Calculated properties

We ran MS2 on neutral Ca on the Sr site in tetragonal SrCaIr2Si2 [P4mm] (24-atom cell, from the pure elements) (remark: doubtful: it includes the strain energy of another functional's geometry) and found that its formation energy is 0.0 eV.

When neutral Nb on the Y site in monoclinic yttrium niobate (YNbO4) [P2/c] (24-atom cell, from the pure elements) is calculated with GGA-PBEsol, the formation energy is 5.3 eV.

When the neutral Sc vacancy in tetragonal ScHfAg4 [P4/mmm] (24-atom cell, from the pure elements) is calculated with MACE-MPA-0 (machine-learned potential), the formation energy is 2.2 eV.

We ran r²SCAN on the neutral In vacancy (next to 4 Pt) in tetragonal BaPtIn3 [P4/nmm] (30-atom cell, from the pure elements) and found that its formation energy is 2.2 eV.

We ran GGA-PBEsol on a neutral O vacancy in Ca2BiTaO6 [R-3] (30-atom cell, from the pure elements) (remark: doubtful: the cells may differ in a second way, such as a distortion that only some of them made, so their differences needn't come from the stated change) and found that its formation energy is 4.3 eV.

We ran LDA on neutral Zr on the Al site in trigonal Zr6Al2P [P31m] (54-atom cell, from the pure elements) (remark: doubtful: it includes the strain energy of another functional's geometry) and found that its formation energy is 1.3 eV.

We ran GGA-PBEsol on the neutral Ga vacancy (site 2 of 3) in monoclinic In2Ga3AlSb6 [Pm] (24-atom cell, from the pure elements) (remark: doubtful) and found that its formation energy is 2.0 eV.

We ran r²SCAN on a neutral Ca vacancy in CaLaCuSe2Te [Cmcm] (36-atom cell, from the pure elements) and found that its formation energy is 5.1 eV.

When the neutral La vacancy (site 4 of 4) in tetragonal MgLa9Sn2 [P4/mmm] (24-atom cell, from the pure elements) is calculated with r²SCAN+SOC (remark: doubtful: it includes the strain energy of another functional's geometry), the formation energy is 1.2 eV.

We ran r²SCAN on a neutral Zn vacancy (site 4 of 7) in MgZn7S4Se4 [P1] (32-atom cell, from the pure elements) and found that its formation energy is 3.9 eV.

We ran HSE on neutral interstitial Si in X2-scandium oxyorthosilicate [C2/c] (32-atom cell, from the pure elements) (remark: doubtful: it includes the strain energy of another functional's geometry) and found that its formation energy is 5.3 eV.

We ran MACE-MPA-0 (machine-learned potential) on the neutral Cu vacancy (10-fold site) in triclinic Co3Cu3Al8 [P-1] (28-atom cell, from the pure elements) and found that its formation energy is 0.8 eV.